First-principles data

With DFT (PBEsol), we obtain for MgHf2Pd3 (space group P4/mmm) a formation energy from the elements of -0.7 eV atom⁻¹.

With r2SCAN+D3(BJ)-ATM, we obtain for AgLiPd2Ti2 (space group Amm2) a formation energy from the elements of -0.3 eV atom⁻¹.

With DFT (PBEsol), we obtain for AuAgNa2Te2 (space group P-6m2) a formation energy from the elements of -0.5 eV atom⁻¹.

Calculations on PbCdS2 (space group P4/mmm) with MS-PBEl yield a formation energy from the elements of -0.4 eV atom⁻¹.

Calculations on TiHfMg2N4 (space group P2/m) with DFT (PBEsol) yield a formation energy from the elements of -1.5 eV atom⁻¹.

Calculations on MgZr3C (space group Pm-3m) with DFT (PBEsol) yield a formation energy from the elements of -0.4 eV atom⁻¹.

With HSE06 hybrid DFT, we obtain for GaBiO3 (space group Pmc21) a formation energy from the elements of -1.5 eV atom⁻¹.

With PET-OMat-S (machine-learned potential), we obtain for ZnSnAsSb (space group R3m) a formation energy from the elements of -0.1 eV atom⁻¹.

With DFT (PBEsol), we obtain for BaSnBiTaO6 (space group Cm) a formation energy from the elements of -2.2 eV atom⁻¹.

With DFT (PBEsol), we obtain for Ti3Ba2O8 (space group C2/m) a formation energy from the elements of -3.1 eV atom⁻¹.

Calculations on InBAl2Sb4 (space group I-4) with vdW-DF2 yield a formation energy from the elements of 0.0 eV atom⁻¹.

With DFT (PBEsol), we obtain for PbFCl-type LaSeF (space group P4/nmm) a formation energy from the elements of -3.0 eV atom⁻¹.

With DFT-LDA, we obtain for PdTi6As2 (space group P-62m) a formation energy from the elements of -0.7 eV atom⁻¹.

With DFT (PBEsol), we obtain for Ag3Pt4 (space group I4/mmm) a formation energy from the elements of 0.0 eV atom⁻¹.

Calculations on Pd2ZrLaGe2 (space group P-3m1) with r2SCAN meta-GGA yield a formation energy from the elements of -1.0 eV atom⁻¹.

With r2SCAN+SOC, we obtain for V2BaP2 (space group I4/mmm) a formation energy from the elements of -1.0 eV atom⁻¹.